[r2SCAN] Na5B2P3O13 (space group P21): effective mass of electrons along the ab-plane normal = 0.52 m0, electron m* (∥ b) = 0.54 m0, conduction-band effective mass along a = 0.58 m0
[r2SCAN+rVV10] CsCa2Cl5 (space group Immm): conduction-band effective mass along a = 0.56 m0, electron effective mass m_e* along the c direction = 0.91 m0, electron m* (∥ b) = 1.1 m0
[r2SCAN] Ra3Tc2O8 (space group R-3m): m_e* (∥ ab) = 3.3 m0, electron effective mass m_e* along the c direction = 3.3 m0
[r2SCAN+U] fresnoite-type K2V3O8: m_e* (∥ ab) = 8.3 m0, electron effective mass m_e* along the c direction = 25 m0
[r2SCAN+rVV10] In2Se5 (space group I4/m): m_e* (∥ ab) = 0.21 m0, electron effective mass m_e* along the c direction = 0.25 m0
[r2SCAN] Ca2TaWN5 (space group Cmc21): conduction-band effective mass along a = 0.64 m0, electron m* (∥ b) = 2.4 m0, electron effective mass m_e* along the c direction = 8.0 m0
[r2SCAN+rVV10] CsAgPaTe3 (space group P21/m): electron m* (∥ b) = 12 m0
[r2SCAN+rVV10] CsScP2Se7 (space group C2): electron mass in a direction 3° away from the perpendicular to the b–c plane = 0.32 m0, electron m* (∥ b) = 0.47 m0, electron mass 3° off the c-axis = 3.8 m0
[r2SCAN+U+rVV10] Ni(NO3)2·4H2O (space group P-1): conduction-band effective mass at 7° from [110] = 2.8 m0, conduction-band effective mass at 26° from [1−10] = 9.0 m0, effective mass of electrons at an angle of 6° to the normal of the ab plane = 13 m0
[r2SCAN] AgScF5 (space group Immm): electron effective mass m_e* along the c direction = 6.9 m0, electron m* (∥ b) = 20 m0, conduction-band effective mass along a = 25 m0
[r2SCAN] Li3ReH8 (space group Cm): electron mass in a direction 9° away from the perpendicular to the b–c plane = 0.64 m0, electron m* (∥ b) = 0.81 m0, electron mass 9° off the c-axis = 7.7 m0
[r2SCAN+rVV10] K2BaUSe4 (space group P2/m): conduction-band effective mass along a = 1.9 m0, electron m* (∥ b) = 1.9 m0
[r2SCAN+U] CoTcF6 (space group R-3): m_e* (∥ ab) = 12 m0, electron effective mass m_e* along the c direction = 46 m0
[r2SCAN+rVV10] RuOBr2 (space group Immm): conduction-band effective mass along a = 0.19 m0, electron m* (∥ b) = 3.3 m0, electron effective mass m_e* along the c direction = 18 m0
[r2SCAN] MnCr2HfS6 (space group R3): m_e* (∥ ab) = 1.2 m0, electron effective mass m_e* along the c direction = 1.5 m0
[r2SCAN] HgThV2O8 (space group I-4m2): m_e* (∥ ab) = 2.1 m0, electron effective mass m_e* along the c direction = 0.99 m0